tetragonal HfTiMoPd in P4mm, No. 99, (110) facet, 4.6-Å-thick slab by PBEsol -> electronic density of states near the Fermi level (within about 0.2 eV) 1.147 states/eV per atom
Y6GaAs2 in P-62m by HSE06 -> electronic density of states near the Fermi level (within about 0.2 eV) 0.860 states/eV per atom
Ga3Bi in P63/mmc, (10-10) surface, 11.4 Å film by PBEsol+D3(BJ) (remark: doubtful) -> electronic density of states near the Fermi level (within about 0.2 eV) 0.289 states/eV per atom
monoclinic CoPt2Ni4 in C2/m, No. 12, (100) facet, 8.4-Å-thick slab by PBEsol -> electronic density of states near the Fermi level (within about 0.2 eV) 1.523 states/eV per atom, spin polarisation near the Fermi level -72.93 %, largest local magnetic moment (spin contribution) 1.935 Bohr magnetons
tetragonal Ta3V2C5 in I4/mmm, No. 139, (110) facet, 6.5-Å-thick slab by PBEsol -> electronic density of states near the Fermi level (within about 0.2 eV) 0.606 states/eV per atom
trigonal BaLaPd2Sb2 in P-3m1, No. 164, (11-20) facet, 6.8-Å-thick slab by r2SCAN -> electronic density of states near the Fermi level (within about 0.2 eV) 0.818 states/eV per atom
orthorhombic Ca6Pt5Ag in Cmmm, No. 65, (010) facet, 7.3-Å-thick slab by HSE06 (remark: doubtful: the k-mesh, or the interpolation on it, may be too coarse) -> electronic density of states near the Fermi level (within about 0.2 eV) 0.218 states/eV per atom
monoclinic Na2IrO4 in C2/m, No. 12 by r2SCAN -> electronic density of states near the Fermi level (within about 0.2 eV) 0.493 states/eV per atom, spin polarisation near the Fermi level 99.66 %, largest local magnetic moment (spin contribution) 0.523 Bohr magnetons
tetragonal Nb8Co in I4/mmm, No. 139, (100) facet, 4.8-Å-thick slab by r2SCAN -> electronic density of states near the Fermi level (within about 0.2 eV) 0.835 states/eV per atom, spin polarisation near the Fermi level 1.26 %, largest local magnetic moment (spin contribution) 1.719 Bohr magnetons
tetragonal Ru4FeIr4 in I4/mmm, No. 139, (100) facet, 8.0-Å-thick slab by PBEsol -> electronic density of states near the Fermi level (within about 0.2 eV) 1.312 states/eV per atom, spin polarisation near the Fermi level -3.50 %, largest local magnetic moment (spin contribution) 2.322 Bohr magnetons
AgAuCuSn, film, in (010) orientation,, thickness ≈ 9 Å, indices referred to the ordered cell, Ni substituted for the outermost Ag by r2SCAN -> electronic density of states near the Fermi level (within about 0.2 eV) 0.415 states/eV per atom
VNiGe in P21/m, (010) surface, 6.1 Å film by r2SCAN+rVV10 -> electronic density of states near the Fermi level (within about 0.2 eV) 0.880 states/eV per atom